Calculated properties

- SnNi5La (space group P6_3/mmc): DFT (r2SCAN) average volume per atom 14.8 Å³/atom
- RbKInGa2 (space group I4/mmm): DFT (r2SCAN) E_f -0.23 eV atom⁻¹
- tripotassium hexafluoronickelate (space group C2/m): r2SCAN+U E_f -2.62 eV atom⁻¹
- beta-lead(IV) oxide: hybrid DFT (HSE06) E_f -0.75 eV atom⁻¹; vs observed: formation enthalpy -277.4 kJ/mol (tetragonal, 298 K)
- Ni2FeCr (space group P4/mmm), j: 0.7, double counting: fixed, kelvin: 600: PBEsol+DMFT at 600 K with J = 0.7 eV and a fixed double counting share of the density of states projected onto magnetic ions at the poorer gap edge in dynamical mean-field theory (0 if there is no gap or a wide band sets it) 0.0 %
- Bi2PbTe4 (space group R3m): r2SCAN+rVV10 average volume per atom 34.7 Å³/atom
- CsPS3 (space group Cc): r2SCAN+rVV10 average volume per atom 28.3 Å³/atom
- CaZrF6 (space group Pmn21): r2SCAN+rVV10 average volume per atom 11.7 Å³/atom
- CaNaAs (space group Pnma): r2SCAN+rVV10 rigidity modulus 29 GPa, modulus of elasticity 71 GPa
- cadmium pyroborate (space group C2): DFT (r2SCAN) crystal density 5.17 g/cm3, decomposition energy (negative if stable) 21 meV/atom, cohesion energy 5.23 eV atom⁻¹
- diyttrium tricarbide (space group I-43d): DFT (PBE) E_f -0.28 eV atom⁻¹
- W2Mn7B6 (space group P-421m): DFT (r2SCAN) average volume per atom 9.6 Å³/atom
- BaB2O3F2 (space group P31m): DFT (r2SCAN) crystal density 4.67 g/cm3, decomposition energy (negative if stable) 16 meV/atom, cohesion energy 6.28 eV atom⁻¹
- CdPt2Lu (space group I4/mmm): DFT (r2SCAN) E_f -0.93 eV atom⁻¹
- iron thiogallate (space group I-42m): r2SCAN+rVV10 rigidity modulus 30 GPa, modulus of elasticity 76 GPa
- Mg6Sr4Li2N7 (space group P3m1): DFT (r2SCAN) crystal density 3.49 g/cm3, decomposition energy (negative if stable) 48 meV/atom, cohesion energy 3.61 eV atom⁻¹, density of states at the Fermi level 0.07 per eV per atom